{"formula": "hydroxylated monoclinic HfO2(-111), with 2.3 terminal OH, 2.3 bridging OH and 2.3 H2O per nm²", "case": "C atom (in C9H21O3Ti; bonded to 3 H and C; one of 6 alike) of the adsorbed product of the step O-H* + Ti(OiPr)4 → O-Ti(OiPr)3* + iPrOH, coverage 0.76 per nm²", "xc": "r²SCAN ΔSCF on r²SCAN+rVV10 geometries", "remark": "not checked against measurements; the product may have lower forms", "core-level C 1s binding-energy shift (relative to C bonded to 3 H and C in gaseous Ti(OiPr)4) [eV]": -0.54, "initial-state part of the C 1s shift (relative to C bonded to 3 H and C in gaseous Ti(OiPr)4) [eV]": 0.21, "final-state (screening) part of the C 1s shift (relative to C bonded to 3 H and C in gaseous Ti(OiPr)4) [eV]": -0.75}
{"formula": "clean W(110)", "case": "C atom (in C6H18HfN3; bonded to 3 H and N; one of 6 alike) of the adsorbed product of the step Hf(NMe2)4 → Hf(NMe2)3* + NMe2*, surface coverage 0.88 nm⁻²", "xc": "RPBE ΔSCF on r²SCAN+rVV10 geometries", "remark": "not checked against measurements; the product may have lower forms", "core-level C 1s binding-energy shift (relative to C bonded to 3 H and N in gaseous Hf(NMe2)4, a mean over 8 such atoms, after adding the adsorbate-free surface's work function) [eV]": -0.70}
{"formula": "4H-SiC(11-20)/SiO2 interface structure", "case": "C atom (bonded to 4 Si at 1.85 to 2.15 Å; 3.0 Å from the defect's centre; 3.8 Å into the 4H-SiC from the interface) at a C vacancy (charge -2; 6.9 Å into the 4H-SiC from the interface) in a stack", "xc": "PBEsol ΔSCF on HSE06 geometries", "remark": "atoms' shifts narrowly missed their lab check; one small model of the interface", "C 1s BE shift (reference: mean peak position inside defect-free 4H-SiC) [eV]": -1.26, "initial-state contribution to the C 1s core-level shift relative to the mean line position inside defect-free 4H-SiC [eV]": -1.05, "core-hole screening component of the carbon 1s XPS shift from the mean peak position inside the 4H-SiC without the defect [eV]": -0.21}
{"formula": "Ir(111) surface with a 1/4 ML (2×2) oxygen overlayer in fcc hollow sites", "case": "C atom (bonded to O and Co, and to 3 Ir of the surface) of intact adsorbed Co(CO)3(NO), surface coverage 0.98 nm⁻²", "xc": "r²SCAN ΔSCF on r²SCAN+rVV10 geometries", "remark": "not checked against measurements; partly dissociated, with a bond stretched by over 18%; at best metastable, as a reacted form is lower", "C 1s CLS with the bare substrate's work function added, vs. gaseous Co(CO)3(NO) (C site bonded to O and Co) [eV]": -2.97, "initial-state part of the C 1s shift (relative to C bonded to O and Co in gaseous Co(CO)3(NO), after adding the adsorbate-free surface's work function) [eV]": 0.67, "final-state (screening) part of the C 1s shift (relative to C bonded to O and Co in gaseous Co(CO)3(NO), after adding the adsorbate-free surface's work function) [eV]": -3.64}
{"formula": "pristine β-Si3N4(0001)", "case": "C atom (bonded to N and 3 C) of intact adsorbed Ta(NtBu)(NEt2)3, surface coverage 0.67 nm⁻²", "xc": "HSE06 ΔSCF on r²SCAN+rVV10 geometries", "remark": "not checked against measurements; the surface is metastable, as it has a lower form", "core-level C 1s binding-energy shift (relative to C bonded to N and 3 C in gaseous Ta(NtBu)(NEt2)3) [eV]": 1.03}
{"formula": "hydroxylated α-Al2O3(0001), with 15.3 bridging OH per nm²", "case": "C atom (in C5HF6O2, which has no bond to the surface; bonded to 3 F and C; one of 2 alike) of reacted hexafluoroacetylacetone (enol) (split into C5HF6O2 (with no bond to the surface) and H (on O)), coverage 0.73 per nm²", "xc": "r²SCAN ΔSCF on r²SCAN+rVV10 geometries", "remark": "not checked against measurements; other products may be lower", "core-level C 1s binding-energy shift relative to C bonded to 3 F and C in gaseous Hhfac, a mean over 2 such atoms [eV]": -2.43, "initial-state part of the C 1s shift (relative to C bonded to 3 F and C in gaseous Hhfac, a mean over 2 such atoms) [eV]": -1.58, "final-state (screening) part of the C 1s shift (relative to C bonded to 3 F and C in gaseous Hhfac, a mean over 2 such atoms) [eV]": -0.85}
{"formula": "α-cristobalite SiO2(101) with 4.9 single silanols per nm²", "case": "C atom (in C4H13N2Zr; bonded to 3 H and N; C-N 1.45 Å; one of 3 alike) of the adsorbed product of the step O-Zr(NMe2)3* → O-ZrH(NMe2)2* + MeN=CH2 (earlier: Zr(NMe2)4 binds at O-H and loses NMe2 as HNMe2), coverage 0.61 per nm²", "xc": "HSE06 ΔSCF on r²SCAN+rVV10 geometries", "remark": "not checked against measurements; the product may have lower forms", "shift in C 1s binding energy from C bonded to 3 H and N in gas-phase Zr(NMe2)4 (mean over 8 atoms) [eV]": -0.04}
{"formula": "fluorinated ZnO(10-10) (wurtzite) with F at 11.9 per nm²", "case": "C atom (bonded to 3 H and Si; one of 2 alike) of intact adsorbed SiMe2(NMe2)2, surface coverage 0.75 nm⁻²", "xc": "r²SCAN ΔSCF on r²SCAN+rVV10 geometries", "remark": "not checked against measurements; the surface is metastable, as it has a lower form; a bond of the surface opens", "carbon 1s core-level shift (CLS) vs. the C atom with 3 H and one Si as nearest neighbours in the free SiMe2(NMe2)2 molecule [eV]": 1.40, "C 1s core-level shift in the initial-state approximation, referenced to C bonded to 3 H and Si in gaseous Me2Si(NMe2)2 [eV]": 2.12, "core-hole screening component of the C 1s XPS chemical shift (relative to C with 3 H and one Si as bonded neighbors in SiMe2(NMe2)2 vapor) [eV]": -0.72}
{"formula": "clean Si(100)-p(2×2) surface with asymmetric dimers", "case": "C atom (in C12H29N3Ta; bonded to 3 H and C; 1.6 Å above the adsorbate-free surface's top heavy atom; one of 2 alike) of reacted Ta(NtBu)(NEt2)3 (split into C12H29N3Ta (on Si) and C4H10N (on Si)), surface coverage 0.42 nm⁻²", "xc": "HSE06 ΔSCF on r²SCAN+rVV10 geometries", "remark": "not checked against measurements; other products may be lower", "core-level C 1s binding-energy shift (relative to C bonded to 3 H and C in gaseous Ta(NtBu)(NEt2)3, C-C 1.53 Å) [eV]": -0.13}
{"formula": "clean Ru(0001)", "case": "C atom (bonded to H, 2 C and Co; C-C 1.46 Å, C-Co 2.11 Å) of intact adsorbed CoCp2, surface coverage 0.99 nm⁻²", "xc": "RPBE ΔSCF on r²SCAN+rVV10 geometries", "remark": "not checked against measurements; may be in another magnetic state", "EB(C 1s) + Φ(adsorbate-free surface) − EB(C 1s of C bonded to 4 H in gas-phase CH4) [eV]": -0.97}
{"formula": "fluorine-terminated anatase TiO2(101) with 5.2 terminal and 5.2 bridging F atoms per square nanometre", "case": "C atom (bonded to H and 2 O) of intact adsorbed HCOOH, surface coverage 0.86 nm⁻²", "xc": "PBEsol ΔSCF on r²SCAN+rVV10 geometries", "remark": "not checked against measurements; less sure, as electrons probably drifted into a level that the hole pulls down", "C 1s core-level shift relative to C bonded to H and 2 O in gas-phase HCOOH [eV]": 0.14}
{"formula": "pristine monoclinic ZrO2(-111)", "case": "C atom (in C3H9OSi; bonded to 3 H and Si; one of 3 alike) of reacted SiMe3(OH) (split into C3H9OSi (on Zr) and H (on O)), surface coverage 0.75 nm⁻²", "xc": "r²SCAN ΔSCF on r²SCAN+rVV10 geometries", "remark": "not checked against measurements; other products may be lower", "core-level C 1s binding-energy shift (relative to C bonded to 3 H and Si in gaseous SiMe3(OH)) [eV]": -0.69, "initial-state part of the C 1s shift (relative to C bonded to 3 H and Si in gaseous SiMe3(OH)) [eV]": 0.25, "final-state (screening) part of the C 1s shift (relative to C bonded to 3 H and Si in gaseous SiMe3(OH)) [eV]": -0.94}
{"formula": "bare Si0.5Ge0.5(100) slab with surface dimers buckled in a p(2 × 2) pattern", "case": "C atom (in C4H10Ga; bonded to 3 H and C; one of 2 alike) of reacted GaEt3 (split into C4H10Ga (on Ge) and C2H5 (on Si)), surface coverage 0.82 nm⁻²", "xc": "PBEsol ΔSCF on r²SCAN+rVV10 geometries", "remark": "not checked against measurements; one random arrangement of the alloy; other products may be lower", "C 1s BE shift from TEGa vapor (reference atom: C bonded to 3 H and C) [eV]": -0.92}
{"formula": "OH/H2O-terminated GaN(0001) (3:1, one adsorbate on each top Ga atom)", "case": "C atom (in C6H8N, which has no bond to the surface; bonded to 2 C and N) of reacted aniline (turned into C6H8N (with H from the slab, with no bond to the surface)), surface coverage 0.95 nm⁻²", "xc": "r²SCAN ΔSCF on r²SCAN+rVV10 geometries", "remark": "not checked against measurements; the slab has an unscreened polarization field; the surface is metastable, as it has a lower form; other products may be lower", "C 1s binding energy minus that of C attached to N and 2 C in gas-phase C₆H₅NH₂ [eV]": -0.08, "initial-state part of the C 1s shift (relative to C bonded to N and 2 C in gaseous aniline) [eV]": 0.98, "final-state (screening) part of the C 1s shift (relative to C bonded to N and 2 C in gaseous aniline) [eV]": -1.06}
{"formula": "clean Mo(110)", "case": "C atom (bonded to 3 H and C; one of 6 alike) of intact adsorbed Mo(NtBu)2(NMe2)2, surface coverage 0.65 nm⁻²", "xc": "PBEsol ΔSCF on r²SCAN+rVV10 geometries", "remark": "not checked against measurements; at best metastable, as a reacted form is lower", "core-level C 1s binding-energy shift (relative to C bonded to 3 H and C in gaseous Mo(NtBu)2(NMe2)2, after adding the adsorbate-free surface's work function) [eV]": -0.54}